compound & system & functional & remark & Cl 2p3/2 core ionization energy (relative to the vacuum level of the surface with no adsorbate, calibrated using one experimental peak) [eV] \\
\hline
bare wurtzite ZnO(10-10) & Cl atom (bonded to Hf, and to Zn of the surface; one of 4 alike) of intact adsorbed HfCl4, coverage 0.75 per nm² & r2SCAN ΔSCF on r2SCAN+rVV10 geometries & its lab check passed, but had no case like this & 204.33 \\
pristine GaN(10$\bar{1}$0) & Cl atom (in Cl3Si; bonded to Si, and to Ga of the surface) of reacted SiCl4 (split into Cl3Si (on Ga and N) and Cl (on Ga)), adsorbed at an areal density of 1.01/nm² & r2SCAN ΔSCF on r2SCAN+rVV10 geometries & its lab check passed, but had no case like this; other products may be lower & 205.43 \\